Computed values

compound	case	theory	remark	q(EF = E_VBM), GaN [e]	q (EF at GaN CBM) [e]
near-interface V_Ga at SiO2/GaN(1-100)	GaN side of interface 2, depth 6.2 Å, 4 N first neighbours	TASK	one site in one model; shallow levels aren't counted; a broken-symmetry spin state	1	-3
N vacancy near the interface of pseudomorphic Al0.5Ga0.5N on GaN(0001)	depth 0.9 Å in GaN, interface 2 = N-polar (000-1) GaN meeting Al0.5Ga0.5N, 1 Al + 3 Ga nearest neighbours	TASK	one site in one model; shallow levels aren't counted	3	-1